Computed values

| Crystal | Symmetry | Case | Method | Remark | Resistivity ρ at 300 K [μΩ cm] |
|---|---|---|---|---|---|
| BaSrTiNbO6 | No. 216 | at the lattice parameters of BaSrZrNbO6 | PBEsol | - | 29.3 |
| BaAuSi | No. 51 | - | r2SCAN | - | 32.6 |
| SrLaAgCu | F-43m | - | r2SCAN | - | 32.6 |
| Rh3Sn | No. 194 | - | PBEsol | - | 29.2 |
| TaAl2Cu | No. 123 | - | PBEsol | - | 7.7 |
| ScZrCdZn | No. 99 | - | PBEsol | - | 54.0 |
| AlTiPt6 | No. 123 | at the lattice parameters of MgTiPt6 | PBEsol | - | 29.0 |
| ordered Zr0.5Ti0.5W2 | No. 216 | - | r2SCAN | - | 11.7 |
| Zn3AgCu2 | No. 123 | - | PBEsol | - | 5.0 |
| MgLaAgAu | No. 160 | - | PBEsol | - | 20.7 |
| LaYOs4 | No. 216 | - | PBEsol | doubtful | 108.9 |
| Ta3Ru | No. 71 | - | PBEsol | - | 12.1 |
| Ta2AuAl | No. 35 | - | r2SCAN | - | 32.0 |
| RuNi2Cu | No. 187 | uniaxial strain ε = -0.75% along [1-100] | PBEsol | - | 9.0 |
| Ti6PtGa | No. 200 | - | PBEsol | - | 78.9 |
| TaTiB4 | No. 47 | (1,1) superlattice | r2SCAN | - | 5.6 |
| LaPdGeC | No. 129 | - | PBEsol | - | 46.5 |
| Zr3Ga | No. 221 | at the lattice parameters of Zr3Sn | r2SCAN | - | 43.8 |
| ordered WGe0.5Si1.5 | No. 123 | - | r2SCAN | - | 13.0 |
| Sr2AgMg | No. 123 | at the lattice parameters of Sr2AgZn | r2SCAN | - | 19.5 |
| TiPt5P | No. 123 | at the lattice parameters of ScPt5P | PBEsol | - | 69.6 |
| Mg4AuAl | I422 | - | r2SCAN | - | 10.1 |
| NbW2Mo3 | No. 38 | - | PBEsol | - | 4.8 |
| Ta2CN | No. 36 | - | r2SCAN | - | 26.5 |
| IrPt2 | No. 164 | - | PBEsol | - | 9.7 |
| NiIr5 | P-6m2 | - | PBEsol | - | 12.3 |
| Ti2TaMo2 | No. 166 | - | PBEsol | - | 37.2 |
| Zr2Ga | No. 194 | - | PBEsol | - | 53.8 |
| IrCuAl2 | No. 67 | - | r2SCAN | doubtful | 24.7 |
| ZrPtSi2 | No. 166 | - | r2SCAN | - | 21.6 |
| TiAl2Si | I-4m2 | on the lattice of ZrAl2Si | PBEsol | doubtful | 58.0 |
| C15 HfNi2 | Fd-3m | - | PBEsol | - | 64.4 |